First-principles data

formula & case & method & remark & result \\
\hline
free pair of neutral hydrogen and cesium atoms & lowest-energy state found, separate α and β spatial orbitals & scalar-relativistic Hartree-Fock & unlike r2SCAN's & net number of unpaired spins (0.2 Å apart) 0.00; net number of unpaired spins (0.25 Å apart) 2; net number of unpaired spins (0.7 Å apart) 2; net number of unpaired spins (0.8 Å apart) 2; net number of unpaired spins (1.2 Å apart) 2 \\
free pair of neutral strontium and rhodium atoms & lowest-energy state found, separate α and β spatial orbitals & scalar-relativistic Hartree-Fock & unlike r2SCAN's & net number of unpaired spins (0.4 Å apart) 3; net number of unpaired spins (0.5 Å apart) 3 \\
free pair of neutral fluorine and tellurium atoms & lowest-energy state found, separate α and β spatial orbitals & scalar-relativistic r2SCAN & - & net number of unpaired spins (0.5 Å apart) 1; net number of unpaired spins (0.6 Å apart) 1; net number of unpaired spins (0.7 Å apart) 1; net number of unpaired spins (0.8 Å apart) 1; net number of unpaired spins (0.9 Å apart) 1; net number of unpaired spins (1 Å apart) 1 \\
free pair of neutral silver and iodine atoms & lowest-energy state found, separate α and β spatial orbitals & scalar-relativistic r2SCAN & - & net number of unpaired spins (1.6 Å apart) 0.00; net number of unpaired spins (1.8 Å apart) 0.00; net number of unpaired spins (2 Å apart) 0.00; net number of unpaired spins (2.2 Å apart) 0.00; net number of unpaired spins (2.4 Å apart) 0.00 \\
an isolated pair of neutral Cu and Se atoms & lowest electronic state found, spin-unrestricted & scalar-relativistic r2SCAN & - & net number of unpaired spins (0.25 Å apart) 1; net number of unpaired spins (0.3 Å apart) 1; net number of unpaired spins (0.35 Å apart) 1; net number of unpaired spins (0.4 Å apart) 1; net number of unpaired spins (0.45 Å apart) 5; net number of unpaired spins (0.5 Å apart) 1 \\
free pair of neutral titanium and antimony atoms & lowest-energy state found, separate α and β spatial orbitals & scalar-relativistic r2SCAN & - & net number of unpaired spins (0.7 Å apart) 1; net number of unpaired spins (0.8 Å apart) 1; net number of unpaired spins (0.9 Å apart) 1; net number of unpaired spins (1 Å apart) 1; net number of unpaired spins (1.1 Å apart) 1; net number of unpaired spins (1.2 Å apart) 3 \\
an isolated pair of neutral V and Co atoms & lowest electronic state found, spin-unrestricted & scalar-relativistic r2SCAN & - & net number of unpaired spins (0.7 Å apart) 2; net number of unpaired spins (0.8 Å apart) 2; net number of unpaired spins (0.9 Å apart) 2; net number of unpaired spins (1 Å apart) 2; net number of unpaired spins (1.1 Å apart) 2; net number of unpaired spins (1.2 Å apart) 2 \\
free pair of neutral sodium and scandium atoms & lowest-energy state found, separate α and β spatial orbitals & scalar-relativistic r2SCAN & - & net number of unpaired spins (0.45 Å apart) 2; net number of unpaired spins (0.5 Å apart) 2; net number of unpaired spins (0.6 Å apart) 2; net number of unpaired spins (0.7 Å apart) 2; net number of unpaired spins (0.8 Å apart) 2; net number of unpaired spins (0.9 Å apart) 2 \\
free pair of neutral lithium and tantalum atoms & lowest-energy state found, separate α and β spatial orbitals & scalar-relativistic Hartree-Fock & unlike r2SCAN's & net number of unpaired spins (0.4 Å apart) 4; net number of unpaired spins (0.45 Å apart) 4; net number of unpaired spins (1.3 Å apart) 6; net number of unpaired spins (1.4 Å apart) 6; net number of unpaired spins (1.5 Å apart) 6; net number of unpaired spins (1.6 Å apart) 6 \\
an isolated pair of neutral Br and Sr atoms & lowest electronic state found, spin-unrestricted & scalar-relativistic r2SCAN & - & net number of unpaired spins (2.2 Å apart) 1; net number of unpaired spins (2.4 Å apart) 1 \\
free pair of neutral argon and scandium atoms & lowest-energy state found, separate α and β spatial orbitals & scalar-relativistic r2SCAN & spin-contaminated, so the true ground state's may differ & net number of unpaired spins (3.25 Å apart) 1; net number of unpaired spins (3.5 Å apart) 1 \\
free pair of neutral palladium and tellurium atoms & lowest-energy state found, separate α and β spatial orbitals & scalar-relativistic r2SCAN & - & net number of unpaired spins (1.5 Å apart) 2; net number of unpaired spins (1.6 Å apart) 2; net number of unpaired spins (1.8 Å apart) 2; net number of unpaired spins (2 Å apart) 2; net number of unpaired spins (2.2 Å apart) 2 \\
an isolated pair of neutral B and Ni atoms & lowest electronic state found, spin-unrestricted & scalar-relativistic LDA & unlike r2SCAN's & net number of unpaired spins (0.2 Å apart) 1; net number of unpaired spins (0.25 Å apart) 1; net number of unpaired spins (0.3 Å apart) 1; net number of unpaired spins (0.35 Å apart) 1; net number of unpaired spins (0.4 Å apart) 1; net number of unpaired spins (0.45 Å apart) 1 \\
free pair of neutral neon and potassium atoms & lowest-energy state found, separate α and β spatial orbitals & scalar-relativistic r2SCAN & - & net number of unpaired spins (1.6 Å apart) 1; net number of unpaired spins (1.8 Å apart) 1; net number of unpaired spins (2 Å apart) 1; net number of unpaired spins (2.2 Å apart) 1; net number of unpaired spins (2.4 Å apart) 1; net number of unpaired spins (2.6 Å apart) 1 \\
free pair of neutral palladium and antimony atoms & lowest-energy state found, separate α and β spatial orbitals & scalar-relativistic ωB97M-V & unlike r2SCAN's & net number of unpaired spins (0.5 Å apart) 3; net number of unpaired spins (1.2 Å apart) 1 \\
free pair of neutral krypton and lanthanum atoms & lowest-energy state found, separate α and β spatial orbitals & scalar-relativistic ωB97M-V & unlike r2SCAN's & net number of unpaired spins (1.2 Å apart) 1; net number of unpaired spins (1.6 Å apart) 1; net number of unpaired spins (3 Å apart) 1; net number of unpaired spins (3.25 Å apart) 1; net number of unpaired spins (3.5 Å apart) 1 \\
free pair of neutral carbon and zirconium atoms & lowest-energy state found, separate α and β spatial orbitals & scalar-relativistic CCSD(T) & unlike r2SCAN's & net number of unpaired spins (0.35 Å apart) 2; net number of unpaired spins (0.5 Å apart) 2; net number of unpaired spins (0.6 Å apart) 2 \\
Re–Re pair (neutral atoms, isolated) & lowest-energy state found, separate α and β spatial orbitals & scalar-relativistic LDA & unlike r2SCAN's & net number of unpaired spins (0.45 Å apart) 0.00; net number of unpaired spins (1.4 Å apart) 0.00; net number of unpaired spins (1.5 Å apart) 0.00; net number of unpaired spins (1.6 Å apart) 0.00; net number of unpaired spins (1.8 Å apart) 0.00 \\
free pair of neutral carbon and iron atoms & lowest-energy state found, separate α and β spatial orbitals & scalar-relativistic ωB97M-V & unlike r2SCAN's & net number of unpaired spins (0.1 Å apart) 0.00; net number of unpaired spins (0.2 Å apart) 0.00; net number of unpaired spins (0.45 Å apart) 0.00; net number of unpaired spins (0.5 Å apart) 0.00; net number of unpaired spins (0.9 Å apart) 0.00 \\
an isolated pair of neutral Ca and Cd atoms & lowest electronic state found, spin-unrestricted & scalar-relativistic Hartree-Fock & unlike r2SCAN's & net number of unpaired spins (0.45 Å apart) 2; net number of unpaired spins (2.6 Å apart) 2 \\
an isolated pair of neutral He and Kr atoms & lowest electronic state found, spin-unrestricted & scalar-relativistic r2SCAN & spin-contaminated, so the true ground state's may differ & net number of unpaired spins (0.1 Å apart) 0.00; net number of unpaired spins (0.125 Å apart) 0.00; net number of unpaired spins (0.9 Å apart) 0.00 \\
Cs–Cs pair (neutral atoms, isolated) & lowest-energy state found, separate α and β spatial orbitals & scalar-relativistic r2SCAN & - & net number of unpaired spins (0.35 Å apart) 0.00; net number of unpaired spins (0.4 Å apart) 0.00; net number of unpaired spins (0.45 Å apart) 0.00; net number of unpaired spins (0.5 Å apart) 2; net number of unpaired spins (0.6 Å apart) 2; net number of unpaired spins (0.7 Å apart) 2 \\
free pair of neutral rubidium and tellurium atoms & lowest-energy state found, separate α and β spatial orbitals & scalar-relativistic Hartree-Fock & unlike r2SCAN's & net number of unpaired spins (0.4 Å apart) 3; net number of unpaired spins (0.45 Å apart) 5 \\
an isolated pair of neutral Al and Br atoms & lowest electronic state found, spin-unrestricted & scalar-relativistic PBE0 & unlike r2SCAN's & net number of unpaired spins (0.45 Å apart) 2; net number of unpaired spins (0.5 Å apart) 2 \\
an isolated pair of neutral Br and Rh atoms & lowest electronic state found, spin-unrestricted & scalar-relativistic r2SCAN & - & net number of unpaired spins (0.45 Å apart) 0.00; net number of unpaired spins (0.5 Å apart) 0.00; net number of unpaired spins (0.6 Å apart) 0.00; net number of unpaired spins (0.7 Å apart) 0.00; net number of unpaired spins (0.8 Å apart) 0.00; net number of unpaired spins (0.9 Å apart) 0.00 \\
free pair of neutral potassium and technetium atoms & lowest-energy state found, separate α and β spatial orbitals & scalar-relativistic r2SCAN & - & net number of unpaired spins (2.4 Å apart) 4; net number of unpaired spins (2.6 Å apart) 4 \\
an isolated pair of neutral F and Y atoms & lowest electronic state found, spin-unrestricted & scalar-relativistic LDA & unlike r2SCAN's & net number of unpaired spins (0.3 Å apart) 2; net number of unpaired spins (0.35 Å apart) 2; net number of unpaired spins (0.4 Å apart) 2; net number of unpaired spins (0.45 Å apart) 2; net number of unpaired spins (0.5 Å apart) 2; net number of unpaired spins (0.6 Å apart) 2 \\
free pair of neutral neon and xenon atoms & lowest-energy state found, separate α and β spatial orbitals & scalar-relativistic Hartree-Fock & unlike r2SCAN's & net number of unpaired spins (0.6 Å apart) 2 \\
free pair of neutral rubidium and cadmium atoms & lowest-energy state found, separate α and β spatial orbitals & scalar-relativistic r2SCAN & - & net number of unpaired spins (2.2 Å apart) 1; net number of unpaired spins (2.4 Å apart) 1; net number of unpaired spins (2.6 Å apart) 1; net number of unpaired spins (2.8 Å apart) 1; net number of unpaired spins (3 Å apart) 1; net number of unpaired spins (3.25 Å apart) 1 \\
free pair of neutral fluorine and lanthanum atoms & lowest-energy state found, separate α and β spatial orbitals & scalar-relativistic CCSD(T) & unlike r2SCAN's & net number of unpaired spins (0.7 Å apart) 0.00; net number of unpaired spins (1 Å apart) 0.00; net number of unpaired spins (1.1 Å apart) 0.00 \\
free pair of neutral beryllium and strontium atoms & lowest-energy state found, separate α and β spatial orbitals & scalar-relativistic MP2 & unlike r2SCAN's & net number of unpaired spins (0.3 Å apart) 2 \\
an isolated pair of neutral V and Hf atoms & lowest electronic state found, spin-unrestricted & scalar-relativistic ωB97M-V & unlike r2SCAN's & net number of unpaired spins (1.5 Å apart) 3 \\